Computed values

When the Fe_i defect in GaN (charge +2, spin 2, about Cs symmetry, nucleus: Ga with 4 N at 1.93 to 1.99 Å, 3.91 Å from the atom with the most spin) is calculated with HSE06, the ⁶⁹Ga nuclear quadrupole coupling eQV_zz/h is 19.2 MHz, the asymmetry parameter η is 0.14, the local spin population from Voronoi analysis is 0.015 electrons, the s-projected spin magnetization within the atom's PAW sphere is 0.004 electrons, the N_p↑ − N_p↓ in the atom's PAW sphere is 0.007 electrons and the N_d↑ − N_d↓ in the atom's PAW sphere is 0.003 electrons.